First-principles data

| formula | system | functional | remark | QTAIM charge of Ne [e] | max. glass-atom displacement [angstrom] | glass deformation energy E_def [eV] |
|---|---|---|---|---|---|---|
| non-crystalline Y2Si2O7 | one Ne atom, at one cell's bottleneck, in a ring of 3 Y, 1 Si and 4 O atoms, centred 1.74 Å from the nearest atom of the undisturbed glass, closest contact Ne to O 2.27 Å, at the transition state | r2SCAN+rVV10 | a learned potential made the glass; bonds of the glass change | -0.05 | 0.58 | 0.73 |